TaN(100) (cubic, clean, distorted), W atom (bonded to 4 N, and to N of the surface) of intact adsorbed W(NtBu)2(NMe2)2, θ = 0.65 nm⁻² by PBEsol ΔSCF on r2SCAN+rVV10 geometries (remark: not checked against measurements; the thin slab distorts; the surface is metastable, as it has a lower form; the slab is probably too thin, so it may be 0.4 eV off; at best metastable, as a reacted form is lower; a bond of the surface opens; less sure for a transition metal in a compound) => core-level W 4f7/2 binding-energy shift (relative to W bonded to 4 N in gaseous W(NtBu)2(NMe2)2, after adding the adsorbate-free surface's work function) -1.73 eV
bare (0001)-oriented titanium surface, W atom (in Cl4W; bonded to 4 Cl, and to 5 Ti of the surface) of the adsorbed product of the step WCl5 → WCl4* + Cl*, θ = 0.84 nm⁻² by PBEsol ΔSCF on r2SCAN+rVV10 geometries (remark: not checked against measurements; the product may have lower forms; less sure for a transition metal in a compound) => work-function-corrected W 4f7/2 binding energy shift vs. W with 6 bonded F neighbours in WF6 vapour (Φ of the adsorbate-free surface added) -9.41 eV
bare (110)-oriented tungsten surface, surface W atom (bonded to 10 W, and to 2 C of the adsorbate; 0.1 Å above the adsorbate-free surface's top heavy atom) beside intact adsorbed Ru(EtCp)2, θ = 0.88 nm⁻² by RPBE ΔSCF on r2SCAN+rVV10 geometries (remark: its lab check passed, but had no case like this; partly dissociated, with a bond stretched by over 18%) => EB(W 4f7/2) − EB(substrate W 4f7/2) -0.20 eV
bare (111)-oriented palladium surface, W atom (in Cl4W; bonded to 4 Cl, and to 4 Pd of the surface) of the adsorbed product of the step WCl5 → WCl4* + Cl*, θ = 0.95 nm⁻² by RPBE ΔSCF on r2SCAN+rVV10 geometries (remark: not checked against measurements; the product may have lower forms; less sure for a transition metal in a compound) => work-function-corrected W 4f7/2 binding energy shift vs. W with 6 bonded F neighbours in WF6 vapour (Φ of the adsorbate-free surface added) -7.48 eV
non-crystalline HfO2 carrying 6.7 fluorine atoms per nm² of surface, W atom (bonded to 6 F, and to O of the surface) of intact adsorbed WF6, θ = 0.84 nm⁻² by PBEsol ΔSCF on r2SCAN+rVV10 geometries (remark: not checked against measurements; one small patch, and a learned potential made the glass; the surface is metastable, as it has a lower form; a bond of the surface opens; less sure, as electrons probably drifted into a level that the hole pulls down; less sure for a transition metal in a compound) => W 4f7/2 core-level shift with respect to W bound to 6 F atoms in gaseous WF6 -2.89 eV